Calculated properties

monoclinic ZrO₂, nearest-neighbor C_O–Sr_Zr pair, lowest-energy configuration for each charge state by DFT-HSE06 (remark: its two charges lie on unlike sites or axes; not checked against measurements) → (-/0) level relative to the valence band maximum 3.34 eV, shift per unit pressure of the (0/-1) defect level measured from the valence band edge, ET − EV 14 meV/GPa, pressure coefficient of the (0/-1) transition level relative to the conduction band, as depth below the CBM -17 meV/GPa
tetragonal ordered Mg₀.₅Zn₀.₅Se [P4̄m2], Sb_Se, ordered phase of the alloy by G0W0@r²SCAN + r²SCAN+rVV10 relaxation energies (remark: the host's gap may be too narrow; not converged with the cell's size; not checked against measurements) → (0/+) level relative to the valence band maximum 0.99 eV, (-/0) level relative to the valence band maximum 1.93 eV
cubic ordered Ga₀.₇₅Al₀.₂₅P [P4̄3m], Siᵢ, ordered phase of the alloy by G0W0@r²SCAN + r²SCAN relaxation energies (remark: a lower state may be missing; the guest may have taken a host atom's site; not converged with the cell's size; not checked against measurements) → (0/2+) level relative to the valence band maximum 1.17 eV
ordered Hf₀.₅Zr₀.₅O₂ [Pc], Al_Zr, N↑ − N↓ equivalent to 1 μB at q = 0 and 0 μB at q = -1 by DFT-HSE06 (remark: the same atoms are lower as another defect) → (-/0) level relative to the valence band maximum 1.03 eV, (-/0) level's depth below the conduction band minimum 4.59 eV
P substituting for W in free-standing monolayer 2H-WSe₂ by DFT-HSE06 (remark: such values missed their lab check) → (0/+) level relative to the valence band maximum 0.17 eV, (0/+) level's depth below the conduction band minimum 1.91 eV, (+1/0) charge transition level relative to the vacuum level -5.31 eV, (-/0) level relative to the valence band maximum 1.04 eV, (-/0) level's depth below the conduction band minimum 1.03 eV, (0/-1) charge transition level relative to the vacuum level -4.43 eV
an extra Ag atom in amorphous SiO2 of ordinary density, built by bond switching, mean over cells' lowest sites by r²SCAN+rVV10 on r²SCAN geometries (remark: not checked against measurements; the glass is a bond-switching model; inside a band) → (+/2+) level relative to the valence band maximum -0.85 eV
α-Ga2O3 [R-3c], Rh on Ga's site by r²SCAN with HSE06 band edges (remark: less sure for a partly filled d or f shell; the carriers may be the host's own; a charge may not be stable; the host's gap may be too narrow) → (2+/3+) level relative to the valence band maximum 0.65 eV, (2+/3+) level's depth below the conduction band minimum 3.99 eV
zincblende ZnS [F4̄3m], V_Zn, N↑ − N↓ equivalent to 1 μB at q = -1 and 0 μB at q = -2 by DFT-HSE06 (remark: one charge is never the lowest (negative U)) → (2-/-) level relative to the valence band maximum 0.87 eV, (2-/-) level's depth below the conduction band minimum 2.51 eV
interstitial Ti in OSG (SiCOH) (a quarter of bridging linkages CH₂), mean of per-cell minimum-energy sites by r²SCAN+rVV10 on r²SCAN geometries (remark: not checked against measurements; the glass is a bond-switching model; inside a band) → (2+/3+) level relative to the valence band maximum -0.43 eV
alpha-Al₂O₃ [R3̄c], Au_Al, N↑ − N↓ equivalent to 0 μB at q = +2 and 1 μB at q = +1 by DFT-r2SCAN (remark: this method missed its lab check) → (+/2+) level relative to the valence band maximum 1.19 eV, (+/2+) level's depth below the conduction band minimum 5.96 eV
cassiterite (SnO₂), nearest-neighbor Zn_Sn–V_O pair, lowest-energy configuration for each charge state by DD-r²SCAN (remark: not checked against measurements) → (0/+) level relative to the valence band maximum 1.34 eV, shift per unit pressure of the (+1/0) defect level measured from the valence band edge, ET − EV -7 meV/GPa, pressure coefficient of the (+1/0) transition level relative to the conduction band, as depth below the CBM 61 meV/GPa
Si-for-Sn substitution in suspended single-layer SnSe with puckered (phosphorene-like) structure by DFT-HSE06 (remark: an unsure charge correction; such values missed their lab check) → (0/2+) level relative to the valence band maximum 0.35 eV, (0/2+) level's depth below the conduction band minimum 1.25 eV, (+2/0) charge transition level relative to the vacuum level -4.42 eV
Sn atom dissolved interstitially in amorphous SiOCN with 11% H content, mean of per-cell minimum-energy sites by PBEsol on r²SCAN geometries (remark: not checked against measurements; the glass is a bond-switching model) → (0/2+) level relative to the valence band maximum 1.27 eV
luzonite Ga₀.₇₅Al₀.₂₅As [P4̄3m], Bᵢ, ordered phase of the alloy by DD-RSH-CAM (remark: a lower state may be missing; a charge may not be stable; the guest may have taken a host atom's site; this method missed its lab check) → (+/3+) level relative to the valence band maximum 0.02 eV, (+/3+) level's depth below the conduction band minimum 1.87 eV
lanthanum interstitial in hydrogenated SiCN glass, 39 at.% hydrogen, mean of per-cell minimum-energy sites by PBEsol on r²SCAN geometries (remark: not checked against measurements; the glass is a bond-switching model) → (+/3+) level relative to the valence band maximum 0.36 eV
rhombohedral LaAlO3 [R-3c], interstitial Pd by DD-RSH-CAM (remark: a lower state may be missing; less sure for a partly filled d or f shell; r2SCAN misplaces the host's 4f levels; the host's gap may be too wide; this method missed its lab check) → (+/2+) level relative to the valence band maximum 3.32 eV, (+/2+) level's depth below the conduction band minimum 3.10 eV, (0/+) level relative to the valence band maximum 4.34 eV, (0/+) level's depth below the conduction band minimum 2.08 eV
antimonselite (Sb₂Se₃), I_Se, 4c Wyckoff site, 3 Sb neighbors, mean distance 2.76 Å by DD-RSH-CAM (remark: a lower state may be missing; this method missed its lab check) → (-/+) level relative to the valence band maximum 1.19 eV, (-/+) level's depth below the conduction band minimum 0.18 eV
wurtzite AlN [P6₃mc], nearest-neighbor S_N–Si_Al pair, lowest-energy configuration for each charge state by DD-r²SCAN (remark: the pair may not be bound; not checked against measurements) → (+/2+) level relative to the valence band maximum 4.68 eV, shift per unit pressure of the (+2/+1) defect level measured from the valence band edge, ET − EV 7 meV/GPa, pressure coefficient of the (+2/+1) transition level relative to the conduction band, as depth below the CBM 36 meV/GPa
tungsten substituted on the Hf sublattice and paired with a neighbouring S vacancy in free-standing 1T-HfS₂ monolayer by DFT-HSE06 (remark: a charge is only barely stable; such values missed their lab check) → (-/0) level relative to the valence band maximum 2.14 eV, (-/0) level's depth below the conduction band minimum 0.04 eV, (0/-1) charge transition level relative to the vacuum level -4.92 eV
cubic CdTe, Alᵢ by r²SCAN+rVV10 with HSE06 band edges + a hydrogenic model with r²SCAN's band mass (remark: a lower state may be missing; spin-orbit coupling matters here, and is left out; the guest may have taken a host atom's site) → (0/+) level relative to the valence band maximum 1.56 eV, (0/+) level's depth below the conduction band minimum 0.01 eV
tellurobismuthite (Bi₂Te₃), Kᵢ by HSE06 + a hydrogenic model with r²SCAN's band mass (remark: a lower state may be missing; spin-orbit coupling matters here, and is left out; this method missed its lab check) → (0/+) level relative to the valence band maximum 0.86 eV, (0/+) level's depth below the conduction band minimum 0.00 eV
hexagonal GaN, nearest-neighbor Ca_Ga–Mg_Ga pair, lowest-energy configuration for each charge state by DD-r²SCAN (remark: not checked against measurements) → (-/0) level relative to the valence band maximum 0.68 eV, shift per unit pressure of the (0/-1) defect level measured from the valence band edge, ET − EV -3 meV/GPa, pressure coefficient of the (0/-1) transition level relative to the conduction band, as depth below the CBM 40 meV/GPa
anatase TiO₂, N_O, total spin moment of 1 μB in the +6 charge state and 0 μB in the +5 charge state, with a metastable structure in the +5 charge state by DFT-r2SCAN (remark: it has rearranged away from the named sites; one charge is never the lowest (negative U); an unsure charge correction; this method missed its lab check) → (5+/6+) level relative to the valence band maximum 0.88 eV, (5+/6+) level's depth below the conduction band minimum 1.65 eV
rutile MgF₂, Br_F by DFT-HSE06 (remark: a charge may not be stable; the carriers may be the host's own; the host's gap may be too narrow) → (3+/4+) level relative to the valence band maximum 0.70 eV, (3+/4+) level's depth below the conduction band minimum 8.76 eV, (2+/3+) level relative to the valence band maximum 0.72 eV, (2+/3+) level's depth below the conduction band minimum 8.75 eV
Aurivillius-phase SrBi₂Ta₂O₉ [Cmc2₁], Ptᵢ by DFT-HSE06 (remark: a lower state may be missing; spin-orbit coupling matters here, and is left out; less sure for a partly filled d or f shell; an unsure finite-size correction; the carriers may be the host's own; a charge may not be stable; the host's gap is unsure; this method missed its lab check) → (4+/5+) level relative to the valence band maximum 0.40 eV, (4+/5+) level's depth below the conduction band minimum 3.35 eV
tetragonal HfSiO₄ [I4₁/amd], nearest-neighbor Si_Hf–Si_Hf pair, lowest-energy configuration for each charge state by DD-r²SCAN (remark: not checked against measurements) → (2-/0) level relative to the valence band maximum 4.98 eV, shift per unit pressure of the (0/-2) defect level measured from the valence band edge, ET − EV 70 meV/GPa, pressure coefficient of the (0/-2) transition level relative to the conduction band, as depth below the CBM -45 meV/GPa
zeta-Nb₂O₅, Cd_Nb by r²SCAN with HSE06 band edges (remark: a charge may not be stable; the host's gap is unsure; the carriers probably lie mostly on the host's atoms) → (2+/3+) level relative to the valence band maximum 0.89 eV, (2+/3+) level's depth below the conduction band minimum 3.17 eV, (+/2+) level relative to the valence band maximum 1.09 eV, (+/2+) level's depth below the conduction band minimum 2.97 eV
antiferrodistortive SrTiO₃, Ag_Ti, N↑ − N↓ equivalent to 2 μB at q = -1 and 1 μB at q = -2 by HISS (remark: depends on the cell's size; may include a distortion of the host itself; this method missed its lab check) → (2-/-) level relative to the valence band maximum 1.83 eV, (2-/-) level's depth below the conduction band minimum 2.23 eV
c-In₂O₃, Ag_In, lowest-energy configuration for each charge state by DFT-HSE06 (remark: not checked against measurements) → (-/0) level relative to the valence band maximum 1.93 eV, shift per unit pressure of the (0/-1) defect level measured from the valence band edge, ET − EV 19 meV/GPa, pressure coefficient of the (0/-1) transition level relative to the conduction band, as depth below the CBM 18 meV/GPa
monoclinic Al₇BN₈ [Cm], Cr_B, ordered phase of the alloy by r²SCAN with HSE06 band edges (remark: less sure for a partly filled d or f shell; the host's gap may be too narrow; this method missed its lab check) → (+/2+) level relative to the valence band maximum 0.47 eV, (+/2+) level's depth below the conduction band minimum 4.62 eV, (0/+) level relative to the valence band maximum 2.38 eV, (0/+) level's depth below the conduction band minimum 2.71 eV, (-/0) level relative to the valence band maximum 3.37 eV, (-/0) level's depth below the conduction band minimum 1.72 eV
ceria (CeO2) [Fm-3m], Er on Ce's site by G0W0@r²SCAN + r²SCAN relaxation energies (remark: r2SCAN misplaces the host's 4f levels; the host's gap may be too narrow; the carriers probably lie mostly on the host's atoms; not converged with the cell's size; not checked against measurements) → (+/2+) level relative to the valence band maximum 0.55 eV
interstitial Be in OSG (SiCOH) (a quarter of bridging linkages CH₂), mean of per-cell minimum-energy sites by PBEsol on r²SCAN geometries (remark: not checked against measurements; the glass is a bond-switching model) → (0/2+) level relative to the valence band maximum 2.00 eV